DFT results

Hf0.5Zr0.5O2:Zn (6.25 cat%) in the monoclinic P21/c phase with compensating V_O on 3.12% of sites, σ = 0, single SQS configuration, Hf15Zr15Zn2O62
functional: r2SCAN
remark: not checked against measurements
smallest of the three pseudocubic lattice parameters: 5.142 Å
intermediate pseudocubic lattice parameter: 5.186 Å
longest pseudocubic lattice constant: 5.309 Å

Ti2AlC (space group P63/mmc), Mo diffusion by exchange with a vacancy, Al-site substitutional–vacancy pair, vacancy also on the Al site
functional: RPBE on r²SCAN geometries
remark: the same calculation in r2SCAN missed its lab check; an upper bound; diffusion in real samples may be far faster
diffusion activation energy at the equilibrium vacancy concentration, bulk Al reference: 3.46 eV

the aqueous conversion of [Ce(C3H3O4)(H2O)7]²⁺ (capped square antiprismatic, doublet, ligand bound by 2 carboxyl O, protonated at carboxyl O) to [Ce(C3H3O4)(H2O)8]²⁺ (tricapped trigonal prismatic, doublet, ligand bound by 1 carboxyl O, protonated at carboxyl O), balanced by liquid water; ligand, in any protonation state: malonate
functional: LC-ωPBE-D3(BJ)/SMD//B3LYP-D4 with no outer waters
remark: not checked against measurements
ΔG°(25 °C): 8.9 kJ/mol

the gas-phase reaction SiH2(py) → SiH2 + pyridine, py: pyridine
functional: ωB97M-V//PBE0-D3(BJ)
remark: not checked against measurements
BDE at 298 K: 124.7 kJ/mol
ΔG_r at 298 K and 1 bar: 81 kJ/mol
ΔG_r at 500 K and 1 bar: 50 kJ/mol
ΔG_r at 700 K and 1 bar: 21 kJ/mol

the reaction SiI3CH3* → SiI2CH3* + I* on Si-terminated ZrSi2(021) (axes c < a < b)
functional: RPBE//rev-vdW-DF2
remark: the top lies below the separated reactants or products
E_TS − E(gas-phase reactant): 0.58 eV

reaction MoF5(g) + 5/8 Si2Cl6(g) + 15/8 H2(g) → Mo(s) + 5/4 SiF4(g) + 15/4 HCl(g)
functional: optB88-vdW//rev-vdW-DF2
remark: this method missed its lab check, putting depositions too far uphill
E_elec(products) − E_elec(reactants): -2.60 eV
ΔG_rxn (200 °C, each gas at 1 bar): -3.38 eV
ΔG_rxn (300 °C, each gas at 1 bar): -3.54 eV
ΔG_rxn (400 °C, each gas at 1 bar): -3.71 eV

amorphous In-Ga-Zn oxide (In:Ga:Zn = 2:2:1), O atom (bonded to 2 In and 1 Ga at 1.85 to 2.16 Å), defect-free, quenched sample 2
functional: LAK on r²SCAN geometries
remark: such values missed their lab check; a learned potential made the glass
electric quadrupole coupling constant C_Q of the O-17 nucleus: 4.07 MHz

bare TiN(100), C atom (in C2H6N; bonded to 3 H and N; one of 2 alike) of reacted Sn(NMe2)4 (split into C6H18N3Sn (on Ti) and C2H6N (on Ti)), coverage 0.86 per nm²
functional: RPBE ΔSCF on r²SCAN+rVV10 geometries
remark: not checked against measurements; other products may be lower
Fermi-referenced carbon 1s binding energy plus the adsorbate-free surface's work function, minus the 1s binding energy of carbon bonded to 3 H and N in gaseous Sn(NMe2)4: -2.38 eV